AgIn2KSe4 (I-4, no. 82)
functional: r2SCAN
theoretical bandgap energy: 0.89 eV